First-principles data

- ordered Mg0.25Hg0.25Zn0.5Te0.5Se0.5 (No. 5): PBEsol mean electron effective mass 0.08 electron masses
- CsNa2S2SbSe2 (No. 42): SOGGA11 mean electron effective mass 1.71 electron masses
- N3Sc2Y (No. 11): HSE06 (remark: doubtful) mean electron effective mass 0.25 electron masses
- AgCuPbSiTe4 (I-4): r2SCAN+rVV10 (remark: doubtful) mean electron effective mass 1.17 electron masses
- Ca2S3Sn (No. 164): PBEsol (remark: doubtful) mean electron effective mass 0.31 electron masses
- AsBeNa (No. 187): PBEsol+D3(BJ) (remark: doubtful) mean electron effective mass 0.38 electron masses
- AlBCu2Se4 (No. 82): PBEsol mean electron effective mass 0.13 electron masses
- Ag3As2Cs3 (No. 166): MVS mean electron effective mass 0.43 electron masses
- Na2RaS4Si (No. 121): r2SCAN+D3(BJ) mean electron effective mass 0.48 electron masses
- CsSnCO3F (P-6m2): PBEsol mean electron effective mass 0.55 electron masses
- ilmenite-type calcium metaplumbate (No. 148): HSE06 mean electron effective mass 0.38 electron masses
- K3S2Se2Ta (No. 42): PBEsol mean electron effective mass 1.13 electron masses
- MgCd3SeTeS2 (Amm2): LDA mean electron effective mass 0.10 electron masses
- B2In2O4SSe (No. 8): r2SCAN (remark: doubtful) mean electron effective mass 0.37 electron masses
- ordered MgSnP1.5Sb0.5 (No. 5): SG4 mean electron effective mass 0.12 electron masses
- Ba3Cd3SbAs2H3 (R3): r2SCAN mean electron effective mass 0.17 electron masses
- Pb3Se2Te2Zn (No. 160): r2SCAN mean electron effective mass 0.20 electron masses
- CaCu2Se2 (No. 164): GAM mean electron effective mass 0.12 electron masses
- AcGaO4Sr (No. 107): r2SCAN+D4 mean electron effective mass 0.55 electron masses
- AgGaGeO4 (No. 82): mTASK mean electron effective mass 0.37 electron masses
- CaMg2Sb2 (No. 164): GLLB-SC mean electron effective mass 0.32 electron masses
- ordered Cd0.5Hg0.5S0.25Se0.25Te0.5 (No. 35): TASK mean electron effective mass 0.08 electron masses
- MgZnSe2 (P3m1): LAK mean electron effective mass 0.18 electron masses
- InN3W (No. 11): r2SCAN (remark: doubtful: the cell may not be fully relaxed) mean electron effective mass 0.86 electron masses